With ωB97M-V/SMD//B3LYP-D4, we obtain for the aqueous cleavage of the Ge-O bond of GeH3-OH by HF with H3O⁺ (3 further explicit waters, etchant at 1 mol/L, its parts already together, associative path) (remark: this method missed its lab check) a complexation free energy at 25 °C (reactant complex minus separated reactants) of 9.9 kJ/mol.
Calculations on CoPtO2 in R-3m with RPBE + Boltzmann transport (remark: the same calculation in r2SCAN missed its lab check) yield an a-axis phonon-limited resistivity at 673 K of 8.10 μΩ-cm, an electrical resistivity due to phonon scattering at 673 K, current along c of 815 μΩ-cm and a ρ_ph,avg at 673 K (average over directions) of 12.1 μΩ-cm.
With r2SCAN on HSE06 geometries, we obtain for the complex formed by the aluminum vacancy and a carbon dopant on an aluminum site in α-Al2O3 in R-3c (charge +2, spin 2, about C1 symmetry, nucleus: O with 3 Al at 1.87 to 1.94 Å, 9.35 Å from the atom with the most spin, mean of 2 alike) (remark: the ground state is unsure; in a test radical the isotropic part was over 25% off the all-electron value) a ¹⁷O isotropic hyperfine coupling constant of -21.7 MHz and a ¹⁷O anisotropic HFCC A_aniso (A∥ = A_iso + 2A_aniso) of -27.0 MHz.
Calculations on N substituting for O near the a-HfO2/a-InGaZn4O7 interface (0.2 Å into the amorphous InGaZn4O7 from interface 2, at a site bonded to 2 Hf + 1 Zn) with hybrid DFT (HSE06) (remark: one site in one model) yield a net spin moment, q = +5 of 0.00 μB, a N–O bond length, the shortest bond of the N atom, in charge state +5 of 1.232 angstrom and an atomic charge of N in the intrinsic atomic orbital basis, charge state +5 of 0.32 e.
With HSE06+D3(BJ), we obtain for interstitial H near the interface of amorphous Al2O3 on SnO(001) (0.0 Å into the SnO from interface 1, bonded to 1 O at charge +1, bonded to 1 Sn at charge -1) (remark: one site in one model) a net spin moment, q = +1 of 0.00 μB, a H–O bond length, the shortest bond of the H atom, in charge state +1 of 0.978 angstrom and an atomic charge of H in the intrinsic atomic orbital basis, charge state +1 of 0.40 e.
Calculations on substitutional platinum in Ge (at the measured lattice, charge +1, spin 1/2, about C3v symmetry, nucleus: Ge with 4 Ge at 2.45 to 2.46 Å, 6.21 Å from the atom with the most spin, mean of 3 alike) with DD-PBE0 on HSE06 geometries (remark: sensitive to the k-mesh; the isotropic part lacks core polarization) yield an isotropic hyperfine coupling A_iso of the ⁷³Ge nucleus of -10.9 MHz and a ⁷³Ge axial hyperfine parameter b (defined by A∥ = a + 2b) of -0.87 MHz.
Calculations on RhCl(CO)2* + Si* -> Rh(CO)2* + SiCl* on Rh (100) with rev-vdW-DF2 (remark: this method puts whole depositions too far uphill) yield an energy of reaction with all species adsorbed separately of -0.25 eV.
With DFT (r2SCAN), we obtain for the complex formed by interstitial hydrogen and the zinc vacancy in zinc blende ZnS in F-43m (charge -1, C3v symmetry, local vibrational mode: the highest of 3, mainly a stretch of S-H) a mode kinetic energy fraction on the defect H of 0.97, a modal KE fraction (S neighbour, 1.36 Å from defect H) of 0.03 and a displacement angle θ relative to ⟨111⟩ (defect H) of 0 degrees.
Calculations on the complex formed by a scandium dopant on a hafnium site and a scandium dopant on a hafnium site in ordered Hf0.5Zr0.5O2 in Pc (polar orthorhombic phase, Hf and Zr in alternate (001) planes, charge -1, spin 1/2, about C1 symmetry, nucleus: Zr with 7 O at 2.04 to 2.25 Å, 2.25 Å from the atom with the most spin) with r2SCAN on HSE06 geometries (remark: this charge is never the stable one; the isotropic part lacks core polarization; in a test radical the isotropic part was over 25% off the all-electron value) yield a ⁹¹Zr anisotropic hyperfine coupling constant b (A∥ = a + 2b) of 0.31 MHz.
With DD-RSH-CAM, we obtain for interstitial ruthenium in cubic Sc2O3 (remark: a lower state may be missing; less sure for a partly filled d or f shell; the carriers may be the host's own; a charge may not be stable; the host's gap may be too wide; this method missed its lab check) a (4+/3+) level relative to the valence band maximum of 1.25 eV and a (4+/3+) level's depth below the conduction band minimum of 6.03 eV.
With DFT (r2SCAN), we obtain for a Ga atom (bonded to 5 O; 2.63 Å from the defect) at an O vacancy holding one H (charge +1; as H on metal; the missing O was bonded to 2 In and 2 Ga; nearest metals Ga at 1.6 Å, In at 2.2 Å, In at 2.3 Å, Ga at 2.6 Å and Ga at 3.6 Å) in amorphous In-Ga-O with In:Ga = 1:1 (remark: such values missed their lab check; a learned potential made the glass) a ⁷¹Ga quadrupolar coupling constant C_Q of 22.9 MHz and a η_Q of 0.87.
Calculations on rock salt-type AlN:Ga,Lu (4.17% Ga, 4.17% Lu, relative to all cations) (stress-free, one quasi-random Al44Ga2Lu2N48 cell) with r2SCAN+rVV10 (remark: not checked against measurements) yield a unit-cell edge length a of 4.083 angstrom.
With r2SCAN+rVV10, we obtain for the reaction Si-H* + Mn(iPr-amd)2 → Si-Mn(iPr-amd)* + HiPr-amd (ligand exchange on a hydrogen-ended surface; iPr-amd = N,N'-diisopropylacetamidinato) on Si(100)-(2×1):H, one H per surface dimer atom (1.18 nm² cell) (remark: crowded by its periodic images) a difference in zero-point energy between the transition state and the adsorbed state of -0.06 eV and a ZPE correction to the apparent activation barrier, measured from the separated reactants of -0.07 eV.
With r2SCAN on HSE06 geometries, we obtain for Mg on Hf's site next to Ta on Hf's site in HfO2 in Pca21 (charge -2, spin 1/2, about C1 symmetry, nucleus: O with 1 Ta at 2.03 Å and 2 Hf at 2.11 to 2.15 Å, 2.03 Å from the atom with the most spin) (remark: the electron may be partly the host's own; in a test radical the isotropic part was over 25% off the all-electron value) a ¹⁷O isotropic hyperfine coupling constant of -1.11 MHz and a ¹⁷O anisotropic HFCC A_aniso (A∥ = A_iso + 2A_aniso) of -4.04 MHz.
Calculations on Bi on Mg's site in MgO in Fm-3m (charge +3, no free-carrier scattering, 1e20 defects/cm³) with r2SCAN + T-matrix and Boltzmann transport (remark: this method missed its lab check on dopants that give free carriers; the defect's scattering is probably a little low) yield a relative lowering of the 300 K lattice thermal conductivity of 40 % and an additional thermal resistivity at 300 K of 12 m K/kW.
With rev-vdW-DF2, we obtain for adsorbed HCl splitting into Cl* and H* on the Al/Ir-terminated IrAl (110) facet precovered with 7.8 Cl per nm² (1.02 nm² cell) (remark: this method missed its lab check on clean surfaces' barriers; the barrier may be too high, as the path starts above the reactants' lowest state; the layer rearranges into a higher form than its reference, and a lower one may exist; the clean surface's value is doubtful) a transition-state destabilization relative to the clean surface, both energies referenced to the gas (positive = less stable) of 0.85 eV.
With DD-RSH-CAM, we obtain for a sulfur dopant on an arsenic site in ordered AlSb0.5As0.5 in P-4m2 (an ordered alloy) (remark: a further charge may be stable; this method missed its lab check) a most positive thermodynamically stable charge state of 1 e and a lowest stable charge state of 0.00 e.
Calculations on α-Ga2O3 (R-3c) with 1.04 at.% of the O sublattice occupied by Cl (6.5×10^20 cm^-3) (periodic array of neutral dopants, at the undoped r2SCAN lattice, no spin-orbit coupling) with TASK on r2SCAN geometries (remark: the same calculation in HSE06 missed its lab check) yield an optical effective mass along the c axis (undoped host, rigid bands, same electron concentration) of 0.401 m0 and a conductivity effective mass perpendicular to c (pristine host, rigid-band model, same electron density) of 0.382 m0.
With RPBE on rescaled r2SCAN geometries, we obtain for a substrate-free layer, 1.43 nm thick, parallel to the (112) plane of Pt2Si in I4/mmm (7 atomic layers) a DOS at E_F of 0.341 states/(eV atom).
With rev-vdW-DF2, we obtain for the reaction Al(acac)(CH3)2* → Al(CH3)2* + acac* on Al/Ru-terminated RuAl(110) (acac: acetylacetonate) an Al-O separation at the saddle point for the dissociating bond of 3.64 angstrom, a ν‡ (magnitude of the imaginary frequency, fixed slab) of 54 cm^-1, a net adsorbate charge at the transition state from Bader analysis of -1.13 e and an E_ZPE(TS) − E_ZPE(IS) of -0.03 eV.
Calculations on the complex formed by interstitial hydrogen and the indium vacancy in InP (charge -1, spin 1/2, about Cs symmetry, nucleus: In with 4 P at 2.55 to 2.57 Å, 2.56 Å from the atom with the most spin) with DD-PBE0 on HSE06 geometries yield a spin density integrated over the atom's Voronoi cell of 0.002 electrons.
Calculations on a (111)-oriented CaTiO3/CaZrO3 perovskite superlattice (1 and 1 cation planes in turn, stress-free) with r2SCAN+rVV10 (remark: not checked against measurements) yield a relative energy ΔE referenced to 0.5 perovskite CaTiO3 and 0.5 perovskite CaZrO3 of 65.0 meV per formula unit.
Calculations on a hydroxyl's O at interstitial H (charge +1) in InGaZnO4 in the amorphous state with LAK ΔSCF on r2SCAN geometries (remark: a learned potential made the glass; without the cell's charged background, about 0.2 eV higher per unit of positive charge; some sites aren't minima in HSE06; some sites include a lasting rearrangement of the glass) yield a mean core-level binding-energy shift ΔE_B of O 1s (12 sites bonded to 1 In and 2 Zn, zero at the O average of the defect-free film) of 1.53 eV.
Calculations on the aqueous SiF3-OSi(OH)F2 + HF2⁻ reaction (Si–O cleavage, SiO2 cluster model) (3 further explicit waters, etchant at 1 mol/L, associative path) with B3LYP-D4/C-PCM (remark: this method missed its lab check) yield a free energy difference at 25 °C between the two points that fix the ωB97M-V barrier (upper minus lower) of 22.6 kJ/mol.